First-principles data

formula; space group; case; theory; remark; calculated electronic band gap [eV]
InFeNAs; P3m1; -; DFT-LDA; -; 0.0
trigonal ZnBaO2; P3121; (0001) plane strained biaxially by -0.75%; DFT (PBE); -; 2.3
monoclinic Ga2MgS2Se2; C2; (001) plane strained biaxially by +2.25%; DFT (PBEsol); -; 2.1
SnPtS2Se2; -; sheet; hybrid DFT (HSE06); doubtful: the k-points may have missed a band edge, or a crossing of bands; 1.6